amorphous TiO2, reaction Ti-O + CH3OH → Ti-OCH3 + H-O of one molecule with one Ti-O bond, at one 1.84 Å bond picked for a low transition state, with the attacked Ti bonded to 6 O, and the leaving O to 2 Ti at an angle of 101° to the bond, with the molecule beside it, before it reacts by r2SCAN+rVV10 (remark: a learned potential made the glass; other bonds change too) → Ti–O distance for the scissile bond (attacked to departing atom) 1.98 Å, Ti(attacked)–O(molecule) distance 2.11 Å, distance between the attacking molecule's oxygen and the transferring hydrogen 0.98 Å, separation between the departing oxygen and the hydrogen being transferred 2.40 Å